First-principles data

the third transition state in the aqueous cleavage of the Ge-Ge bond of GeH(OH)2-GeH3 (a cluster model of germanium) by HF2⁻ with NH4⁺, 3 further explicit waters, etchant at 1 mol/L, its parts already together, associative path; at this point: H transfer by ωB97M-V/SMD//B3LYP-D4 => IAO partial charge of the central Ge 1.54 e, IAO charge on the leaving Ge -0.16 e